Simulation summary

Q: What does r2SCAN meta-GGA give for Ni2Pt7Zn7Ga2(010) [Cmmm] (spin polarisation off)?
A: The work function Φ is 4.75 eV.

Q: What does r2SCAN+rVV10 give for YThN2(10-14) [R-3m]?
A: The work function Φ is 2.31 eV.